Simulation summary

According to r²SCAN, Cu3Lu5NiY [Cm] has a magnetization M of 0.11 Bohr magnetons per atom.
At the r2SCAN+rVV10 level, H7IrSr [Cmcm] shows an E_form of -0.44 eV/atom.